When C3H7NNiO7 (P212121) is calculated with r2SCAN+U+rVV10, the electron effective mass along the b axis is 6.0 m0, the electron effective mass along c is 12 m0 and the electron effective mass along a is 38 m0.
When RbNaSiF<sub>6</sub> (P312) is calculated with r²SCAN, the effective mass of electrons in the (001) plane is 0.62 m0 and the electron effective mass along c is 0.64 m0.
We ran r2SCAN+rVV10 on hexagonal NbNaTe2 (#194) and found that its effective mass of electrons in the (001) plane is 0.72 m0 and its electron effective mass along c is 0.40 m0.
We ran r2SCAN+rVV10 on Tl<sub>4</sub>Ce<sub>3</sub>ScS<sub>8</sub> (R-3m) and found that its effective mass of electrons in the (001) plane is 1.3 m0 and its electron effective mass along c is 13 m0.
When RaPdCl<sub>5</sub> (Immm) is calculated with r2SCAN+rVV10, the electron effective mass along a is 0.054 m0, the electron effective mass along the b axis is 2.0 m0 and the electron effective mass along c is 15 m0.
We ran r2SCAN+rVV10 on C15H15Hf (P63/m) and found that its effective mass of electrons in the (001) plane is 3.9 m0 and its electron effective mass along c is 7.7 m0.
We ran r²SCAN on Tl<sub>2</sub>Ag<sub>2</sub>CdF<sub>6</sub> (C2/m) and found that its m<sub>e</sub>* at 2° from the (100) plane normal is 0.72 m0, its electron effective mass along the b axis is 1.0 m0 and its electron effective mass along a direction 2° from [001] is 2.3 m0.
When TiP<sub>2</sub>S<sub>6</sub> (R3) is calculated with r2SCAN+rVV10, the effective mass of electrons in the (001) plane is 3.2 m0 and the electron effective mass along c is 2.9 m0.